First-principles data

zincite (ZnO), V_Zn-Mg_Zn complex, charge 0, spin 1, about C1 symmetry, nucleus: O with 3 Zn at 2.01 Å, with the most spin
functional: HSE
principal ¹⁷O hyperfine value (smallest in size): 34.8 MHz
principal ¹⁷O hyperfine value (middle in size): 35.0 MHz
principal ¹⁷O hyperfine value (largest in size): -152 MHz
core-polarization part of the isotropic ¹⁷O hyperfine coupling: 53.8 MHz

InGaZnO4 (P2/m), Zn on In's site, Ga and Zn ordered in rows, charge 0, spin 1/2, on the In site with 6 O at a mean 2.19 Å, about C2h symmetry, nucleus: O with 1 Ga at 1.90 Å and 2 In at 2.16 Å, 2.82 Å from the atom with the most spin, mean of 2 alike
functional: HSE
principal ¹⁷O hyperfine value (smallest in size): 5.51 MHz
principal ¹⁷O hyperfine value (middle in size): 5.55 MHz
principal ¹⁷O hyperfine value (largest in size): 6.23 MHz
core-polarization part of the isotropic ¹⁷O hyperfine coupling: -0.49 MHz

alpha-quartz GeO2, H_i-V_O complex, charge 0, spin 1/2, about C1 symmetry, nucleus: O with 1 H at 0.98 Å and 2 Ge at 1.80 to 2.17 Å, 3.75 Å from the atom with the most spin
functional: HSE
remark: this charge is never the stable one
principal ¹⁷O hyperfine value (smallest in size): -36.7 MHz
principal ¹⁷O hyperfine value (middle in size): -36.9 MHz
principal ¹⁷O hyperfine value (largest in size): -44.4 MHz
core-polarization part of the isotropic ¹⁷O hyperfine coupling: 1.20 MHz

β-Ga2O3 (C2/m), point defect Cu_Ga, charge -1, spin 1/2, on the Ga site with 6 O at a mean 2.00 Å, about C1 symmetry, nucleus: O with 3 Ga at 1.84 to 2.02 Å and 1 Cu at 2.21 Å, 2.21 Å from the atom with the most spin
functional: HSE
principal ¹⁷O hyperfine value (smallest in size): -6.94 MHz
principal ¹⁷O hyperfine value (middle in size): -7.00 MHz
principal ¹⁷O hyperfine value (largest in size): -19.5 MHz
core-polarization part of the isotropic ¹⁷O hyperfine coupling: 2.83 MHz

baddeleyite-type HfO2, point defect Mo_Hf, charge +1, spin 1/2, about C1 symmetry, nucleus: O with 1 Mo at 2.09 Å and 3 Hf at 2.19 to 2.30 Å, 2.09 Å from the atom with the most spin
functional: HSE
principal ¹⁷O hyperfine value (smallest in size): 4.70 MHz
principal ¹⁷O hyperfine value (middle in size): 7.26 MHz
principal ¹⁷O hyperfine value (largest in size): -10.7 MHz
core-polarization part of the isotropic ¹⁷O hyperfine coupling: 2.24 MHz

alpha-Al2O3 (R-3c), N on O's site next to interstitial H, charge +1, spin 1/2, about C1 symmetry, nucleus: O with 4 Al at 1.87 to 1.99 Å, 2.55 Å from the atom with the most spin
functional: HSE
principal ¹⁷O hyperfine value (smallest in size): -4.31 MHz
principal ¹⁷O hyperfine value (middle in size): -4.40 MHz
principal ¹⁷O hyperfine value (largest in size): -48.3 MHz
core-polarization part of the isotropic ¹⁷O hyperfine coupling: 11.9 MHz

sinoite (Si2N2O), V_N-O_N complex, charge +1, spin 1/2, about C1 symmetry, nucleus: O with 2 Si at 1.61 to 1.64 Å, 1.61 Å from the atom with the most spin
functional: HSE
remark: this charge is never the stable one
principal ¹⁷O hyperfine value (smallest in size): -26.1 MHz
principal ¹⁷O hyperfine value (middle in size): -27.0 MHz
principal ¹⁷O hyperfine value (largest in size): -61.0 MHz
core-polarization part of the isotropic ¹⁷O hyperfine coupling: 8.76 MHz

α-quartz SiO2 (P3221), F_O-C_Si complex, charge 0, spin 1/2, about C1 symmetry, nucleus: O with 1 C at 1.37 Å and 1 Si at 1.64 Å, 1.37 Å from the atom with the most spin
functional: HSE
principal ¹⁷O hyperfine value (smallest in size): 8.68 MHz
principal ¹⁷O hyperfine value (middle in size): 9.26 MHz
principal ¹⁷O hyperfine value (largest in size): -42.9 MHz
core-polarization part of the isotropic ¹⁷O hyperfine coupling: 12.6 MHz